compound  system  functional  remark  position of the -1/-2 charge transition level relative to the valence-band maximum of 4H-SiC [eV]
a Si vacancy near the interface of nitrided SiO2 on the polar faces of 4H-SiC  0.6 Å into the 4H-SiC from interface 1, the Si face, (0001), of 4H-SiC against nitrided SiO2, at a site bonded to 3 C + 1 N  HISS  one site in one model; a metastable level in HSE06; a broken-symmetry spin state; the same calculation in HSE06 missed its lab check  2.61